Computed values

Compound & Symmetry & Functional & Remark & Compression modulus [GPa] & expt. \\
\hline
Na2InBi & No. 63 & SevenNet-0 (machine-learned potential) & - & 17 & - \\
chalcopyrite CuGaSe2 & No. 122 & GGA-PBEsol & - & 71 & bulk modulus = 71 GPa (chalcopyrite) \\
Zr4GeC2As & No. 187 & GGA-PBEsol & - & 162 & - \\
Pb4CoCuAg2N2 & I4/mmm & SevenNet-l3i5 (machine-learned potential) & - & 62 & - \\
MgMoCu2 & No. 123 & GGA-PBEsol & - & 133 & - \\
Mo2Co3Ag & No. 187 & GGA-PBEsol & - & 213 & - \\
Nb2CSe2 & R-3m & rVV10 & - & 66 & - \\
Y3LuGaB3 & No. 8 & GGA-PBEsol & - & 77 & - \\
AgGaCl3Br & No. 1 & GGA-PBEsol & - & 6 & - \\
Ba3Sc4O9 & No. 148 & GGA-PBEsol & - & 131 & - \\
In2Ga2AlP5 & No. 160 & PET-OMAD-S (machine-learned potential) & - & 73 & - \\
CsKPdI4 & Pmmm & SevenNet-l3i5 (machine-learned potential) & - & 7 & - \\
BaAg2Al & No. 166 & PET-MAD-S 1.6 (machine-learned potential) & - & 41 & - \\
ZrAuLi & No. 107 & SevenNet-0 (machine-learned potential) & doubtful: it relaxed to a cell whose proportions differ from the given one's by over 8% & 95 & - \\
Sc4GaN5 & No. 166 & HSE & - & 221 & - \\
ScAl4Sb2P3 & No. 1 & r²SCAN & - & 68 & - \\
Hf3Zn2In & P4/mmm & PET-OMat-S (machine-learned potential) & - & 102 & - \\
NaFeO6Br & No. 149 & MACE-MPA-0+D3(BJ) (machine-learned potential) & doubtful: it relaxed to a cell whose proportions differ from the given one's by over 8% & 61 & - \\
LaAgIn5 & No. 123 & GGA-PBEsol & - & 60 & - \\
SrScCuTe3 & Cmcm & PET-OMAD-S (machine-learned potential) & - & 42 & - \\
SnMn2S6 & P-3m1 & rVV10 & - & 39 & - \\
In2Al2AsSb3 & No. 25 & vdW-DF2 & - & 36 & - \\
Ti2NiPtGe2 & No. 115 & r²SCAN & - & 162 & - \\
TaTi2Mo3 & No. 123 & GGA-PBEsol & - & 202 & - \\